Formula  System  Theory  Remark  Transition-state H–C distance (reacting atoms) [Å]  Transition-state Ru–O distance (reacting atoms) [Å]  Transition-state O–H distance (reacting atoms) [Å]  Minimum reacting Ru-C separation at the transition state among 5 [Å]  d(Ru–C)_TS, longest of 5 reacting pairs [Å]
methylated amorphous SiO2 (a model of SiOCH), with 2.8 Si-CH3 and 1.4 OH per nm²  reaction [C4H9O3P]H* + RuCp2 → [C4H9O3P]Ru(C5H5)* + CpH (RuCp2 = bis(cyclopentadienyl)ruthenium) at a full inhibitor layer of butylphosphonic acid (bound by BuPO3H2 + OH* → PC4H10O3* + H2O; 0.7 per nm²), 1.45 nm² cell  r²SCAN+rVV10  one patch of a glass that a learned potential made; the slab may have a lower form  1.38  2.21  1.21  2.13  3.08